DFT results

compound  space group  case  method  remark  γ$_{surf}$ [J/m2]
L10 NiCu (110) surface  P4/mmm, No. 123  t$_{film}$ = 10.5 Å  PBE  -  2.17
monoclinic Co1 Ir1 (001) surface  C2/m, No. 12  t$_{film}$ = 4.3 Å  MACE-MPA-0 (machine-learned potential)  -  2.68
FeB4  Pnnm  (010) surface, 7.9 Å film  PBE  doubtful: it includes the strain energy of another functional's geometry  3.53
tetragonal Bi2 O2 Se1 (101) surface  I4/mmm, No. 139  t$_{film}$ = 3.7 Å  PET-OMat-S (machine-learned potential)  -  0.29
ScAg2  I4/mmm  (001) surface, 9.0 Å film  LDA  doubtful: it includes the strain energy of another functional's geometry  1.81
monoclinic Ta1 W6 (001) surface  C2/m, No. 12  t$_{film}$ = 7.0 Å  PBEsol  -  4.10
D019 Mg$_3$Sn (0001) surface  -  t$_{film}$ = 12.9 Å  r2SCAN+SOC  doubtful: it includes the strain energy of another functional's geometry  0.54
tetragonal Pb5 S2 Se3 (100) surface  I4/mmm, No. 139  t$_{film}$ = 4.3 Å  PBE  doubtful: it includes the strain energy of another functional's geometry  0.18
trigonal In2 N1 P1 (11$\bar{2}$0) surface  P3m1, No. 156  t$_{film}$ = 3.8 Å  PBE+D3(BJ)  doubtful: it includes the strain energy of another functional's geometry  0.63
rhombohedral Mg3 O4 Zn1 (11$\bar{2}$0) surface  R$\bar{3}$m, No. 166  t$_{film}$ = 4.5 Å  PBEsol  -  2.23
SnGe2Se2Te  P3m1  (11-20) surface, 6.2 Å film  PBE  -  0.30
monoclinic Co1 Hf2 Ni3 Si4 (010) surface  Cm, No. 8  t$_{film}$ = 5.6 Å  r2SCAN  doubtful: it includes the strain energy of another functional's geometry  2.47